Calculated properties

methylated amorphous SiO$_{2}$ with 2.8 × 10¹⁴ Si-CH$_{3}$/cm² and 1.4 × 10¹⁴ OH/cm² (SiOCH model), reaction O-[C3H9Si]* + CoCp2 → O-Co(C5H5)* + [C3H9Si]C5H5 (CoCp2 = bis(cyclopentadienyl)cobalt) at a full inhibitor layer of (dimethylamino)trimethylsilane (bound by SiMe3(NMe2) + H* → SiC3H9* + C2H7N; 0.7 per nm²), cell footprint 1.45 nm² | optB88-vdW//r2SCAN+rVV10 (remark: not checked against measurements; a higher saddle may lie on the way; from a constrained structure, not a true saddle; one patch of a glass that a learned potential made; the slab may have a lower form) | E$_{TS}$ − E(separated reactants) 1.98 eV | ΔE‡ (from the adsorbed state) 2.75 eV
NH$_{2}$/NH-terminated amorphous Si$_{3}$N$_{4}$ (4.3 NH$_{2}$/nm², 4.3 NH/nm²), reaction [C5H9O2]* + Mo(CO)6 → [C5H9O2]Mo(CO)5* + CO at a full inhibitor layer of pivalic acid (bound by tBuCOOH + NH2* → C5H9O2* + NH3; 3.4 per nm²), less one molecule per cell,, cell footprint 1.16 nm² | ωB97M-V//r2SCAN+rVV10 (remark: not checked against measurements; its edge-sharing tetrahedra may be unusually reactive; one patch of a glass that a learned potential made; the slab has a lower form) | E$_{TS}$ − E(separated reactants) 0.64 eV | ΔE‡ (from the adsorbed state) 1.30 eV | final-state energy with products adsorbed, relative to reactants at infinite separation 0.23 eV | overall reaction energy, separated reactants to separated products 0.25 eV